r²SCAN predicts that Pd3Si4 in C2/m, no. 12 has an avg. distance from Pd to its 8 NNs of 2.560 Å.
GGA-PBEsol gives AsAuCa in P63mc, no. 186 a length of lattice vector a of 4.387 Å and a unit-cell edge length c of 7.796 Å.
HSE12s gives an InRh5Ta4(110) slab in P4/mmm, no. 123 (4.1-Å-thick slab) a calculated electronic band gap of 0.00 eV.
HSE predicts that the (010) surface of LiPoO2Br in P21/m (6.1 Å film) has a calculated direct band gap of 4.008 eV.
PET-OMat-S (machine-learned potential) predicts that a GeNiV(001) slab in Pnma, no. 62 (14.0-Å-thick slab) has a surface energy per unit area of 2.10 J m⁻².
HSE12 gives Cr incorporated on the Si sublattice in beta-YPS in C2/m, no. 12 (25% Cr substitution) a calculated largest energy gap near the Fermi level of 4.810 eV, a calculated highest occupied to lowest unoccupied eigenvalue gap of 4.810 eV, a total magnetization of the cell of 2 Bohr magnetons and a maximum local spin moment of 1.630 Bohr magnetons.
HSE gives Co3Ru5 in P3m1, no. 156 a net magnetic moment μ of 0.99 μB per atom.
GGA-PBEsol predicts that a Ni2Sn3(0001) slab in P63/mmc, no. 194 (12.4-Å-thick slab) has a surface energy per unit area of 0.95 J m⁻².
GGA-PBEsol gives the (10-10) surface of Ta2W9Mo in P-3m1 (3.9 Å film) a density of states within about 0.2 eV of the Fermi energy of 0.890 states/eV per atom.
TM gives a (11-20) film of Ga4AlN2P3 (about 7 Å thick (on the ordered crystal's own axes)) a calculated direct band gap of 1.268 eV.
BLYP predicts that the (100) surface of Ni7In3 in C2/m (6.5 Å film) (remark: doubtful: it includes the strain energy of another functional's geometry) has a surface energy per unit area of 0.75 J m⁻².
revPBE0 predicts that CGe3Si8 in P3m1, no. 156 has a calculated largest energy gap near the Fermi level of 0.498 eV and a calculated highest occupied to lowest unoccupied eigenvalue gap of 0.498 eV.
GGA-PBEsol gives Cu incorporated on the Hg sublattice (next to 1 Se and 3 Te) in CdHg3SeTe3 in Amm2, no. 38 (1 out of 12) an energy of substitution of 0.45 eV.
r2SCAN+D3(BJ)-ATM gives an AlCu2Pt(010) slab in C2/m, no. 12 (8.3-Å-thick slab) (remark: doubtful) a density of states within about 0.2 eV of the Fermi energy of 0.365 states/eV per atom.
GGA-PBEsol predicts that As4BGa2In in Cm, no. 8 has a lowest q = 0 optical phonon frequency ν_opt (minus sign if imaginary) of 44.46 cm⁻¹.
r²SCAN gives the (10-10) surface of ScHfP2 in R-3m (10.6 Å film) a density of states within about 0.2 eV of the Fermi energy of 0.464 states/eV per atom.